DFT results

Compound, Space group, Case, Method, Remark, Result, lab value
monoclinic Pt3TiSSe7, Pm, at a pressure of 1 GPa, GGA-PBE, -, calculated band-gap energy 0.00 eV, -
rhombohedral sodium hafnium chloride (Na2Hf3Cl8), R3m, "(11-20) biaxial strain, ε = +1.5%", GGA-PBEsol, doubtful: the gap is so narrow that the bands may be inverted, hole effective mass (harmonic mean over directions) 1.594 m_0, -
rutile vanadium dioxide, -, -, r²SCAN, doubtful: it includes the strain energy of another functional's geometry, ΔEf -2.64 eV/atom, formation enthalpy -713 kJ/mol (tetragonal)
CuAu-ordered Ga2PAs, -, "biaxially strained by +2% in the (100) plane, cell otherwise fixed", GGA-PBEsol, -, elastic strain energy 8.687 meV per atom; average of the two in-plane principal stresses (tension taken as positive) 3.442 GPa, -